Computed values

Q: What does r2SCAN+rVV10 give for a rearranged form of fluorinated hexagonal La2O3(0001), with F, after adsorbing 1.7 HF per nm² (1.20 nm² cell) (remark: a rebuilt layer, which a real surface needn't reach; from a provisional projection)?
A: The average per-bond F–La ICOHP of introduced fluorine (coordinated by 4 La, at least one exceeding its height by more than 0.6 Å) is -2.21 eV and the mean ICOBI bond order of F–La bonds for an added F atom bound to 4 La with at least one of them over 0.6 Å higher than itself is 0.24.